DFT results

r2SCAN gives a (010) film of Ta3Al (~10 Å thick, indexed on the ordered crystal's axes) a WF of 4.47 eV.

vdW-DF predicts that a (001) slab of orthorhombic BaAsF (Cmcm, No. 63) (10.8-Å-thick slab) (remark: doubtful) has a WF of 2.45 eV.

r2SCAN predicts that a (100) slab of tetragonal Sc4CS3 (I4/mmm, No. 139) (5.0-Å-thick slab) has a WF of 2.93 eV.

r2SCAN gives a (100) slab of monoclinic CoNiSi2 (P2_1, No. 4) (4.4-Å-thick slab) a WF of 4.78 eV.

PBEsol gives a (001) slab of tetragonal Mg2PdSn2 (I4_1/amd, No. 141) (9.8-Å-thick slab) a WF of 3.96 eV.

r2SCAN+rVV10 gives the (110) surface of NbPdSi (Pnma) (4.9 Å film) a WF of 4.59 eV.

HSE06 predicts that a (110) slab of tetragonal Ta5Rh (P4/mmm, No. 123) (4.6-Å-thick slab) has a WF of 4.51 eV.

HSE06+D3(BJ) predicts that a sheet of monoclinic TiMoSe4 (C2/m, No. 12) (1 monolayer) has a WF of 5.89 eV.